[r2SCAN+rVV10] SnGa3AlSb2Te [Cm] (remark: doubtful: it includes the strain energy of another functional's geometry): energy of mixing from Ga4SnSb2Te and Al4SnSb2Te in the I-42m structure = 0.996 meV/atom